First-principles data

Within r²SCAN-L, Hf2ZrN4 in C2/m is found to have a CBM effective mass of 0.61 m_e.